With LAK on r²SCAN geometries, we obtain for a Zn atom (bonded to 4 O; 3.73 Å from the defect) at an O vacancy (charge +2; the missing O was bonded to 2 In and 1 Ga; nearest metals In at 2.2 Å, Ga at 2.3 Å, In at 2.4 Å, In at 3.3 Å and Ga at 3.6 Å) in amorphous InGaZnO4 of low density (5.53 g/cm³) (remark: such values missed their lab check; a learned potential made the glass) a ⁶⁷Zn NQCC (C_Q) of 22.3 MHz.